With rev-vdW-DF2, we obtain for atomic Br adsorbed on Sc/Si-terminated ScSi(010) (axes c < a < b) a minimum adsorbate–surface Br–Sc distance of 2.79 angstrom.